Simulation summary

| Crystal | Symmetry | System | Theory | Remark | Result |
|---|---|---|---|---|---|
| flat-constrained layered hexagonal GaN with 4.17% P substitution on the anion sublattice | - | Ga₄₈P₂N₄₆ cell at its equilibrium lattice parameters | HSE06 on r2SCAN+rVV10 geometries | this method missed its lab check | calculated electronic band gap (counting any defect levels) 2.48 eV |
| 3R-MoS₂ | - | Coᵢ | DFT-HSE06 | a lower state may be missing; less sure for a partly filled d or f shell; this method missed its lab check | (0/+1) level's depth below the conduction band minimum 0.02 eV |
| aqueous conversion of [Cr(NO3)(OH)(H2O)4]⁺ (octahedral, quartet, ligand bound by 1 O) to [Cr(NO3)(OH)(H2O)3]⁺ (octahedral, quartet, ligand bound by 2 O) | - | balanced by liquid water; ligand, in any protonation state: nitrate | ωB97M-V/SMD//B3LYP-D4 with no outer waters | not checked against measurements; a structure keeps a stray imaginary mode | Gibbs energy change under standard-state conditions at 25 °C 15.2 kJ mol⁻¹ |
| gas-phase ligand exchange Rh(acac)(cod) + SiH2Cl2 → RhH(cod) + SiHCl2OC(CH3)(CHC(CH3)(O)) | - | acac: acetylacetonate, cod: 1,5-cyclooctadiene | ωB97X-D3(BJ) | - | first reactant's reacting Rh–O bond length 2.05 Å; Mayer bond order of the first reactant's reacting rhodium–oxygen bond 0.70; Rh Hirshfeld charge (first reactant) 0.34 e; second reactant's reacting Si–H bond length 1.47 Å; MBO of the reacting Si–H bond in reactant 2 0.94; charge on the silicon centre in the second reactant by Hirshfeld partitioning 0.35 e |
| hexagonal La2O3 | P-3m1 | Ge on La's site next to interstitial H, charge +2, C1 symmetry, atom: the defect's H, with 1 O and 3 La as neighbours | DFT-r2SCAN | - | largest eigenvalue of the on-site force-constant matrix (all other atoms held fixed) 43.9 eV/Å²; self-force constant along the middle principal axis with the rest of the lattice frozen 2.54 eV/Å²; self-force constant along the softest principal axis with the rest of the lattice frozen 1.85 eV/Å²; harmonic zero-point energy difference (H minus D) 88 meV |
| overall reaction MoCl₅(g) + (5/6) Al(CH₃)₃(g) → Mo(s) + (5/6) AlCl₃(g) + (5/2) CH₃Cl(g) | - | - | ωB97M-V with measured sublimation enthalpies | this method missed its lab check | reaction enthalpy at 298 K -2.92 eV |
| additional gold atom in the amorphous MoN matrix | - | initially placed in the largest voids and relaxed, averaged over sites | DFT-r2SCAN | a learned potential made the glass | net Bader charge on Au at the saddle point of the lowest-barrier jump -0.29 e; volume assigned to gold by Bader partitioning at the transition state of the lowest-activation-energy hop 20.4 Å3; magnetic moment of Au at the easiest hop's saddle 0 Bohr magnetons; closest-atom distance from Au at the transition state of the lowest-barrier diffusion hop 2.27 Å |
| N on O's site near the interface of Al2O3 on GaN(0001) | - | 0.8 Å into the amorphous Al2O3 from interface 1, the Ga face, (0001), of GaN against Al2O3, at a site bonded to 2 Al + 1 Ga | DFT-HSE06 | one site in one model | integrated spin density in charge state +1 0.00 Bohr magnetons; distance from the N atom to its nearest bonded neighbor, O, in the +1 charge state 1.462 Å; Q(N) from IAO analysis, charge state +1 -0.58 e |
| Ti | No. 194 | dissolved Cr | DFT-r2SCAN | this method missed its lab check; this route is in doubt | equilibrium interstitial diffusion activation energy Q, measured from its lowest-energy site 1.81 eV |
| diamond-cubic Ge | Fd-3m | Sb on Ge's site next to a vacancy of Ge, at the measured lattice, charge -2, spin 1/2, about Cs symmetry, nucleus: Ge with 3 Ge at 2.48 to 2.53 Å, with the most spin, mean of 2 alike | r2SCAN on HSE06 geometries | probably depends on the cell's size; the isotropic part lacks core polarization | isotropic hyperfine coupling A_iso of the ⁷³Ge nucleus -134 MHz; ⁷³Ge dipolar hyperfine constant T (A∥ = a_iso + 2T) -6.11 MHz |
| amorphous InGaZnO4 (cooled at 3 K/ps) | - | Ga atom (bonded to 4 O; 3.40 Å from the defect) at an O vacancy holding one H (charge -1; as H on metal; the missing O was bonded to 1 In, 1 Ga and 2 Zn; nearest metals Zn at 1.3 Å, Ga at 1.9 Å, Zn at 1.9 Å, In at 2.6 Å and Ga at 3.2 Å) | LAK on r2SCAN geometries | such values missed their lab check; a learned potential made the glass; it may ionize in a larger cell; metals trap two of the electrons, and in HSE06 such forms are almost never as stable as charge +1 | NQCC C_Q for Ga-71 10.6 MHz |
| tetragonal (P4mm) KNbO₃(001) sandwiched between short-circuited Rh(001) electrodes | - | 16 cation planes, NbO₂/KO terminated (bottom/top), fcc Rh electrodes strained to the film, abrupt monodomain model, P pointing toward the top interface | PBEsol with a finer k-mesh on r2SCAN+rVV10 geometries | the same calculation in HSE06 missed its lab check; sensitive to the k-mesh; a band edge is near the Fermi level in r2SCAN+rVV10, so carriers may spill into the film | φ_Bn at the interface where P points from the electrode into the film 0.06 eV; n-type Schottky barrier with polarisation pointing towards the interface -0.02 eV; hole Schottky barrier height with polarization pointing away from the interface 1.49 eV; Φ_p (P pointing toward the interface) 1.57 eV |
| MoO₂Cl₂* → MoO₂Cl* + Cl* on Mo₃Si(110), Si-terminated, 3.7 N(CH₃)₂ nm⁻² precoverage | - | periodic surface cell of 1.35 square nanometres | RPBE//rev-vdW-DF2 | the layer rearranges into a higher form than its reference, and a lower one may exist; the search may have missed a lower arrangement of the layer | transition-state energy relative to the gas-phase reactant 1.13 eV; transition-state energy relative to that on the clean surface, both referenced to the gas phase 2.11 eV |
| amorphous In-Ga oxide (In:Ga = 1:5) | - | O atom (bonded to 1 In and 2 Ga; 3.99 Å from the defect) at an O vacancy holding one H (charge -1; as H on metal; the missing O was bonded to 1 In and 2 Ga; nearest metals Ga at 1.8 Å, In at 2.1 Å, Ga at 2.1 Å, Ga at 3.4 Å and Ga at 3.6 Å) | DFT-r2SCAN | not checked against measurements; a learned potential made the glass; metals trap two of the electrons, and in HSE06 such forms are almost never as stable as charge +1; without the cell's charged background, about 0.2 eV higher per unit of positive charge; with the core hole its sign may differ | initial-state contribution to the O 1s binding energy shift from the average over O atoms in the defect-free film 0.20 eV; O 1s BE shift (initial state only, same atom, defective minus pristine) -0.10 eV |
| reaction Co(iPr-amd)2(g) + 4 SiH2Cl2(g) → CoSi2(s) + 2 SiHCl3(g) + 4 CH3CCH(g) + 2 CH3CN(g) + 8 H2(g) + N2(g) + 2 HCl(g) | - | iPr-amd: N,N'-diisopropylacetamidinate | optB88-vdW//rev-vdW-DF2 | this method missed its lab check, putting depositions too far uphill | reaction energy without zero-point or thermal corrections 12.46 eV; reaction free energy ΔG(T = 200 °C, p_i = 1 bar for each gas) 0.86 eV; reaction free energy ΔG(T = 300 °C, p_i = 1 bar for each gas) -1.14 eV; reaction free energy ΔG(T = 400 °C, p_i = 1 bar for each gas) -3.14 eV |
| amorphous In-Ga-Zn oxide (In:Ga:Zn = 2:3:1) | - | O atom (neighbours Ga at 1.85 Å (which has 4 O), Ga at 1.91 Å (4 O), In at 2.29 Å (5 O); 1.82 Å from the defect) at an O vacancy (charge +2; the missing O was bonded to 1 In, 2 Ga and 1 Zn; nearest metals Ga at 1.9 Å, Ga at 2.2 Å, Zn at 2.3 Å, In at 2.7 Å and Ga at 3.0 Å), 1 eV broadening, energy scale calibrated to ZnO's measured peak | LAK with a full core hole on r2SCAN geometries | such values missed their lab check; a learned potential made the glass | O K-edge absorption onset at a cross section of 0.25 Mb 532.09 eV; normalized first moment of the O K-edge XAS spectrum over 528–548 eV 538.52 eV; O K-edge XANES peak energy (peak 1 of 4) 533.4 eV; E_peak (O K-edge XAS, 2nd of 4 peaks) 537.0 eV; energy position of peak 3 of 4 in the O K-edge absorption spectrum 540.1 eV; O K-edge NEXAFS peak position (4th of 4) 544.3 eV |
| AlN | - | Mn(Al), charge 0, spin 2, about C3v symmetry, nucleus: Al with 4 N at 1.89 to 1.92 Å, 4.93 Å from the atom with the most spin | DFT-HSE06 | the isotropic part lacks core polarization | ²⁷Al isotropic hyperfine coupling constant 0.23 MHz; ²⁷Al anisotropic hyperfine constant b (A∥ = a + 2b) 0.15 MHz |
| PtAl2 | Fm-3m | Ge on Pt's site, rich limits set by the pure elements or spontaneous vacancies, ignoring other compounds | optB86b-vdW on r2SCAN geometries | not checked against measurements | defect formation energy of dissolved Ge, Pt-rich chemical potentials, bulk Ge reference 1.93 eV; defect formation energy of dissolved Ge, Al-rich chemical potentials, bulk Ge reference -0.72 eV |
| Si0.5Ge0.5(100)-(2×1), with one Cl on each dimer atom | - | surface Cl atom (bonded to Al of the adsorbate; 2.4 Å above the adsorbate-free surface's top heavy atom) beside reacted AlMe2(OiPr) (split into C4H10AlClO (with Cl from the slab, with no bond to the surface) and CH3 (on Ge)), coverage 0.82 per nm² | r2SCAN+rVV10 | one random arrangement of the alloy; other products may be lower | surface–adsorbate Cl–Al bond length 2.11 Å |
| 4H-SiC | P63mc | N on C's site next to Si on C's site, 4H polytype, charge 0, spin 1/2, on the hexagonal site of C and the quasi-cubic site of C, about Cs symmetry, nucleus: Si with 2 C at 1.87 Å, 1 N at 1.91 Å and 1 Si at 2.17 Å, with the most spin | DD-PBE0 on HSE06 geometries | this charge is never the stable one | N↑ − N↓ in the atom's Voronoi cell 0.166 electrons |
| ordered Hf₀.₅Zr₀.₅O₂ | No. 4 | Pt(Zr), ordered alloy | DFT-HSE06 | spin-orbit coupling matters here, and is left out; less sure for a partly filled d or f shell; the host's gap may be too narrow | (0/+1) level relative to the valence band maximum 1.05 eV; (0/+1) level's depth below the conduction band minimum 4.69 eV; (−4/−2) level relative to the valence band maximum 4.17 eV; (−4/−2) level's depth below the conduction band minimum 1.57 eV |
| amorphous In-Zn oxide (In:Zn = 1:2) | - | O atom (bonded to 2 In and 2 Zn at 1.96 to 2.24 Å), defect-free, quenched sample 5 | DFT-r2SCAN | such values missed their lab check; a learned potential made the glass | electric quadrupole coupling constant C_Q of the O-17 nucleus -1.72 MHz; electric field gradient asymmetry parameter 0.65 |
| silicon vacancy close to the Si(111)/SiO₂ interface | - | d = 3.8 Å into Si from interface 2, 4 bonded Si neighbours | DFT-HSE06 | one site in one model | integrated spin density in charge state +1 1 Bohr magnetons; shortest Si-Si distance across the vacancy in charge state +1 2.66 Å; maximum on-site spin moment from Hirshfeld partitioning, on Si, charge state +1 0.41 Bohr magnetons |
| α-SiO₂ (quartz) (101̄0) with 7.6 vicinal Si–OH per nm² | - | etch step (*O)3Si(OH) + HF(g) → (*O)2SiF(OH) + *OH (HF breaking the Si-O back bond, with a neighbouring group of the surface as the proton's relay), lateral cell size: 1.31 nm² | RPBE//r2SCAN+rVV10 | r2SCAN+rVV10 missed its lab check on barriers | E_a (from the adsorbed state) 2.80 eV; E_TS (relative to separated reactants) 2.49 eV; ΔE‡_rev 2.31 eV |